According to DFT-r2SCAN, Cu replacing Mg (Cu_Mg) in tetragonal MgTi2O4 (I41/amd, #141) (1 out of 4) (remark: doubtful: the cells may differ in a second way, such as a distortion that only some of them made, so their differences needn't come from the stated change) has a cell length a of 5.958 Å, a lattice parameter c of 8.470 Å, an average bond length at the dopant site (4 nearest neighbors) of 2.012 Å and a relative variation of the volume per atom of -0.486 %.
According to DFT-r2SCAN, Pb replacing In (Pb_In) in cubic CaLaZnIn (F-43m, #216) (1 out of 8) has a cell length a of 7.654 Å, an average bond length at the dopant site (8 nearest neighbors) of 3.327 Å and a relative variation of the volume per atom of 0.306 %.
At the DFT-PBEsol level, Ce2Br5 (P21/m) shows a cell length a of 7.779 Å, a lattice constant b of 4.104 Å, a lattice parameter c of 13.43 Å, a density of 5.265 g/cm3, an average nearest-neighbour interatomic distance of 2.973 Å and a lattice angle β of the conventional cell of 90.74 °.
According to DFT-r2SCAN, orthorhombic NbSn (Cmcm, #63) has a cell length a of 3.636 Å, a lattice constant b of 10.20 Å, a lattice parameter c of 13.32 Å, a density of 8.533 g/cm3, an average nearest-neighbour interatomic distance of 2.846 Å and a minimum interatomic distance of 2.814 Å.
According to DFT-r2SCAN, Ag replacing Au (Ag_Au) (site 2 of 2) in monoclinic TaAu4 (C2/m, #12) (1 out of 24) has a cell length a of 9.031 Å, a lattice constant b of 4.226 Å, a lattice parameter c of 6.380 Å, an average bond length at the dopant site (12 nearest neighbors) of 2.905 Å and a relative variation of the volume per atom of -0.049 %.
At the DFT-r2SCAN level, rhombohedral Ba6Pt2PdAu (R3, #146) shows a cell length a of 7.911 Å and a lattice parameter c of 22.41 Å.
According to DFT-r2SCAN, Mg replacing Ca (Mg_Ca) (12-fold site) in trigonal Ca3Au2Zn2Sb4 (P-3m1, #164) (1 out of 9) has a cell length a of 4.576 Å, a lattice parameter c of 15.50 Å, an average bond length at the dopant site (12 nearest neighbors) of 3.374 Å and a relative variation of the volume per atom of -0.804 %.
At the DFT-r2SCAN level, Sc replacing Hf (Sc_Hf) in hexagonal HfPdSn (P63mc, #186) (1 out of 12) shows a cell length a of 4.468 Å, a lattice parameter c of 6.938 Å, an average bond length at the dopant site (14 nearest neighbors) of 3.191 Å and a relative variation of the volume per atom of 0.129 %.
At the DFT-r2SCAN level, WC-type tantalum nitride shows a cell length a of 2.936 Å and a lattice parameter c of 2.885 Å. When it is measured, a = 2.933, c = 2.864 Å (WC type, formed under pressure).
At the DFT-r2SCAN level, Mn replacing Co (Mn_Co) (site 1 of 3) in hexagonal Co7B3 (P63mc, #186) (1 out of 28) shows a cell length a of 6.972 Å, a lattice parameter c of 4.293 Å, an average bond length at the dopant site (3 nearest neighbors) of 2.090 Å and a relative variation of the volume per atom of 0.471 %.
According to DFT-r2SCAN, Si replacing Ga (Si_Ga) in hexagonal GaAl2C (P63/mmc, #194) (Si doping level: 12.5%) has a cell length a of 3.053 Å, a lattice parameter c of 13.14 Å, an average bond length at the dopant site (12 nearest neighbors) of 2.941 Å and a relative variation of the volume per atom of -0.592 %.
According to DFT-r2SCAN, tetragonal ScHfPt6 (P4/mmm, #123) has a cell length a of 3.997 Å, a lattice parameter c of 7.970 Å, a density of 18.18 g/cm3, an average nearest-neighbour interatomic distance of 2.817 Å and a mean Pt–neighbor distance (12 nearest neighbors) of 2.823 Å.